Calculated properties

When the reaction Si-H* + SiMe3(NMe2) → Si-NMe2* + SiHMe3 (SiMe3(NMe2) = (dimethylamino)trimethylsilane) on H-passivated Si(100)-2×1 with each dimer atom bonded to one H (1.18 nm² of surface per supercell) is calculated with r2SCAN+rVV10 (remark: this method missed its lab check on barriers), the barrier height measured from the adsorbed state is 1.36 eV and the transition-state energy relative to the separated reactants is 0.92 eV.
When the reaction O-H* + RuO4 → O-RuO3(OH)* on amorphous Al2O3 surface bearing 7.2 OH groups per nm² (1.11 nm² of surface per supercell) is calculated with HSE06-D3(BJ)//r2SCAN+rVV10 (remark: r2SCAN+rVV10 missed its lab check on barriers; includes a surface proton's move; one patch of a glass that a learned potential made; other bonds change too; the slab has a lower form), the barrier height measured from the adsorbed state is 1.47 eV.